First-principles data

| crystal | case | functional | result |
|---|---|---|---|
| solid Al3(C4H9O)3Cl6 (C4H9O has SMILES CCCC[O-]) | disordered molecular crystal modeled as ordered, space group P-1, 4 formula units in the primitive cell | rev-vdW-DF2 | mean Al–Cl bond distance 2.119 Å; mean Al–O bond distance 1.825 Å; min. intermol. H-H dist. 2.09 Å; shortest intermolecular chlorine–hydrogen contact distance 2.74 Å; shortest intermolecular carbon–hydrogen contact distance 2.77 Å; shortest intermolecular chlorine–aluminum contact distance 3.99 Å |
| Al(NH3)Cl3 in the solid state | molecular crystal, space group 61 (Pbca), unit cell of 8 formula units | rev-vdW-DF2 | mean Al–Cl bond distance 2.140 Å; mean Al–N bond distance 1.943 Å; shortest intermolecular chlorine–hydrogen contact distance 2.45 Å; shortest intermolecular chlorine–nitrogen contact distance 3.37 Å; min. intermol. Cl-Cl dist. 3.57 Å; shortest intermolecular chlorine–aluminum contact distance 4.23 Å |